Compound  Symmetry  Case  Theory  Remark  Specific surface energy [J/m2]
Sr₂CaGa₂Ge₂  Immm, orthorhombic  (010) surface plane, slab thickness = 9.2 Å  DFT-r2SCAN  -  0.9
K2NiF6  Fm-3m  (110) surface, 11.4 Å film  PBEsol+U  doubtful: it includes the strain energy of another functional's geometry  0.2
TlGeSbBr6  P312  (11-20) surface, 3.6 Å film  PET-OMat-S (machine-learned potential)  -  0.1
ZrVGe  I4/mmm  (001) surface, 14.4 Å film  DFT-r2SCAN  -  1.8
ThCd₂  P6/mmm, hexagonal  (101̄1) surface plane, slab thickness = 8.0 Å  PET-OMat-S (machine-learned potential)  -  0.8
Ba₅Bi₂O₂  C2/m, monoclinic  (010) surface plane, slab thickness = 8.3 Å  PBEsol+D3  doubtful: it includes the strain energy of another functional's geometry  0.7
Tl₂HgSe₂  Pbam, orthorhombic  (010) surface plane, slab thickness = 17.1 Å  r²SCAN+rVV10  -  0.4
Pb3SSeTe  C2/m  (100) surface, 13.0 Å film  DFT-r2SCAN  -  0.3
ScPtGaAl  Cmc2₁, orthorhombic  (010) surface plane, slab thickness = 9.7 Å  r²SCAN+SOC  -  1.5
W₄Mo₃  C2/m, monoclinic  (110) surface plane, slab thickness = 8.6 Å  HSEsol  doubtful: it includes the strain energy of another functional's geometry  4.1
half-Heusler TmPtSb  -  (110) surface plane, slab thickness = 4.6 Å  DFT-PBEsol  -  1.0
BiTeS  C2/m, monoclinic  (010) surface plane, slab thickness = 4.3 Å  DFT-r2SCAN  doubtful: it includes the strain energy of another functional's geometry  0.2
antifluorite dilithium sulfide  Fm3̄m, cubic  (110) surface plane, slab thickness = 8.0 Å  DFT-PBEsol  -  0.6
ZrTiGe  I4/mmm, tetragonal  (001) surface plane, slab thickness = 14.8 Å  optB88-vdW  doubtful: it includes the strain energy of another functional's geometry  1.9
TiTaMo₃  Fmm2, orthorhombic  (100) surface plane, slab thickness = 9.5 Å  DFT-r2SCAN  -  3.2
AgCu₂  P3̄m1, trigonal  (112̄0) surface plane, slab thickness = 6.7 Å  DFT (LDA)  -  1.8